NbReTe4 (space group P-6m2) by DFT (PBE) → DOS near EF (about ±0.2 eV) 0.811 states/eV per atom
Nb4CN3 (space group #156), -2.25% (0001) biaxial strain, out-of-plane dimension fixed by DFT (PBE) → DOS near EF (about ±0.2 eV) 0.353 states/eV per atom, strain-induced change in total energy 19.21 meV per atom, ⟨σ∥⟩ (tension positive) -10.51 GPa
Mo2NbTi (space group #12) by DFT (PBEsol) → DOS near EF (about ±0.2 eV) 1.086 states/eV per atom, Fermi velocity averaged over the Fermi surface 4.669 10⁵ m/s
TiMo2N3 (space group #164), at 1.5 GPa by DFT (PBE) → DOS near EF (about ±0.2 eV) 0.490 states/eV per atom
Nb2SSeTe2 (space group P3m1) by LAK → DOS near EF (about ±0.2 eV) 1.080 states/eV per atom
VCrS4 (space group #10) by DFT (PBE) → DOS near EF (about ±0.2 eV) 0.551 states/eV per atom, spin polarization near EF -7.47 %, max. atomic spin moment ms 2.393 μB
TiMoSi2 (space group P21/m), -3.6% uniaxial strain along [001] by DFT (PBE) → DOS near EF (about ±0.2 eV) 0.420 states/eV per atom
GeSe (space group #194) by DFT-LDA → DOS near EF (about ±0.2 eV) 0.149 states/eV per atom, polycrystalline shear modulus in the Voigt-Reuss-Hill approximation 32.71 GPa, Young's modulus E in the Hill approximation 83.96 GPa, ν_VRH 0.283, polycrystalline longitudinal sound velocity 4.358 km s⁻¹, polycrystalline transverse sound velocity 2.396 km s⁻¹